Simulation summary

Hf4CO3 in P4/mmm, in the Hf4CN3 lattice by LDA -> density of states within about 0.2 eV of the Fermi energy 0.383 states/eV per atom